SCAN+rVV10 gives Co4FeRu3 in No. 229 a net magnetic moment μ of 1.9 μ_B/atom.
DFT-HSE06 gives FeAl (iron monoaluminide) in No. 74 (pressure: 6 GPa) (remark: doubtful: the cells may differ in a second way, such as a distortion that only some of them made, so their differences needn't come from the stated change) a net magnetic moment μ of 1.1 μ_B/atom.
DFT-r2SCAN gives SrIr2O6 in P-31m (+1.8% shear strain between [11-20] and [1-100]) a net magnetic moment μ of 0.2 μ_B/atom.
HSEsol predicts that PdCo8 in I4/mmm (+1% biaxial strain in the (001) plane) (remark: doubtful: the cells may be in different spin or electronic states, so their differences needn't come from the stated change) has a net magnetic moment μ of 1.8 μ_B/atom.
r2SCAN+rVV10 predicts that VRuIrGa in No. 216 has a net magnetic moment μ of 0.3 μ_B/atom.
DFT-PBEsol gives FePt2Ni in No. 123 (biaxial ε∥ = +0.5%, (001) plane) a net magnetic moment μ of 1.2 μ_B/atom.
In experiments on NbCo2Sn (Fm-3m), the saturation moment per atom is 0.13 μB (L2_1). vdW-DF-cx predicts that NbCo2Sn in No. 225 has a net magnetic moment μ of 0.4 μ_B/atom.
DFT-r2SCAN predicts that Ti6Mn4FeRu in No. 139 (remark: doubtful) has a net magnetic moment μ of 0.3 μ_B/atom.